Calculated properties

[r2SCAN meta-GGA] Ba5Pa4O15 [P-3c1]: Wulff-shape surface energy Σγ_hkl A_hkl/ΣA_hkl = 0.86 J m⁻², relative area of the most exposed facet family in the Wulff construction = 24 %, flatness of the Wulff construction = 1.27, elongation ratio of the Wulff shape = 1, degree of sphericity of the equilibrium crystal habit = 0.93, formation energy of a 5-nanometer particle = -3.480 eV atom⁻¹
[r2SCAN+rVV10] CsGe2Ta8Te8 [P422]: Wulff-shape surface energy Σγ_hkl A_hkl/ΣA_hkl = 0.24 J m⁻², relative area of the most exposed facet family in the Wulff construction = 62 %, flatness of the Wulff construction = 1, elongation ratio of the Wulff shape = 6.55, degree of sphericity of the equilibrium crystal habit = 0.66, formation energy of a 5-nanometer particle = -0.432 eV atom⁻¹
[r2SCAN meta-GGA] Si4O7Te [P-3] (remark: with most of the surface rearranged): Wulff-shape surface energy Σγ_hkl A_hkl/ΣA_hkl = 0.83 J m⁻², relative area of the most exposed facet family in the Wulff construction = 66 %, flatness of the Wulff construction = 1, elongation ratio of the Wulff shape = 1.57, degree of sphericity of the equilibrium crystal habit = 0.89, formation energy of a 5-nanometer particle = -2.461 eV atom⁻¹
[r2SCAN+rVV10] Th11O12Te10 [I4/mmm]: Wulff-shape surface energy Σγ_hkl A_hkl/ΣA_hkl = 0.55 J m⁻², relative area of the most exposed facet family in the Wulff construction = 69 %, flatness of the Wulff construction = 4.22, elongation ratio of the Wulff shape = 1, degree of sphericity of the equilibrium crystal habit = 0.65, formation energy of a 5-nanometer particle = -2.914 eV atom⁻¹